Computed values

## Sc2GaAl3N6 [P4mm], Co substituting for Al (site 3 of 3), 1 in 12
HSE06 results
energy of substitution: 3.0 eV

## Y6ZnTe2 (yttrium zinc telluride) [P-62m], substitutional selenium impurity at the tellurium site, 1 out of 6
BEEF-vdW results
remark: doubtful: it includes the strain energy of another functional's geometry
energy of substitution: -0.2 eV

## Y2ScNiCu2Al3 [Amm2], substitutional gold impurity at the copper site, 1 out of 8
r2SCAN results
energy of substitution: -1.1 eV

## Mg3IrCu2 intermetallic [P-3m1], substitutional iron impurity at the copper site (site 3 of 3), 1 out of 12
LDA results
remark: doubtful: it includes the strain energy of another functional's geometry
energy of substitution: 1.3 eV

## CaAu4Al8Si (calcium gold aluminum silicide) [P4mm], substitutional silver impurity at the gold site (site 4 of 4), 1 out of 8
HSE06 results
energy of substitution: 1.1 eV

## BaAg2BiAs [P4/nmm], Sr substituting for Ba, 1 in 8
TM results
remark: doubtful: it includes the strain energy of another functional's geometry
energy of substitution: 0.4 eV

## A15 Mo3Si [Pm-3n], Rh substituting for Si, 1 in 8
BEEF-vdW results
remark: doubtful: it includes the strain energy of another functional's geometry
energy of substitution: 1.3 eV

## CaMo2Ge2C [P4/mmm], substitutional sulfur impurity at the carbon site, 1 out of 4
LDA results
energy of substitution: -1.2 eV

## lenaite (silver iron sulfide), substitutional copper impurity at the silver site, 1 out of 16
r2SCAN results
energy of substitution: -0.2 eV

## Zn7S4Se3 [R3], substitutional arsenic impurity at the selenium site, 1 out of 6
r2SCAN results
energy of substitution: 2.4 eV

## InGaZnO4 [R3m], Se substituting for Ga, 1 in 4
HSE06 results
remark: doubtful: it includes the strain energy of another functional's geometry
energy of substitution: 6.3 eV

## LiTiIrSi (lithium titanium iridium silicide) [F-43m], substitutional magnesium impurity at the lithium site, 1 out of 16
PBEsol results
energy of substitution: 1.7 eV

## BaSrPtO3 (barium strontium platinum oxide) [C2/m], substitutional selenium impurity at the oxygen site (site 2 of 3), 1 out of 18
r2SCAN+D3(BJ)-ATM results
energy of substitution: 2.7 eV

## In4Ga3Sb7 [R3], Te substituting for Sb (site 2 of 3), 1 in 14
optB88-vdW results
remark: doubtful: it includes the strain energy of another functional's geometry
energy of substitution: -0.3 eV

## ordered Hf0.25Ti0.75O2 [Immm], substitutional sulfur impurity at the oxygen site (site 2 of 3), 1 out of 32
SevenNet-0 (machine-learned potential) results
energy of substitution: 4.2 eV

## layered perovskite Sr2VO4, substitutional calcium impurity at the strontium site, 1 out of 10
PBEsol results
energy of substitution: 0.0 eV